First-principles data

In2GaP3 (space group Pmn21)
functional: DFT (r2SCAN)
length of lattice vector a: 4.063 Å
b: 12.26 Å
length of lattice vector c: 5.736 Å